First-principles data

intermetallic W2Cr3Fe in R-3m, rhombohedral; r²SCAN; site moments (W) 0.08 μB; site moments (Cr) 0.21 μB; site moments (Fe) 2.40 μB
lanthanum gold gallium nitride La4AuGaN in Cmcm, orthorhombic; r²SCAN; calculated band gap 0.00 eV